Calculated properties

With r2SCAN, we obtain for Ti3IrC [#74] a Fermi-level DOS projected onto Ti 3d orbitals (per eV per Ti atom) of 0.75, a Fermi-level DOS projected onto Ir 5d orbitals (per eV per Ir atom) of 0.29 and a Fermi-level DOS projected onto C 2p orbitals (per eV per C atom) of 0.059.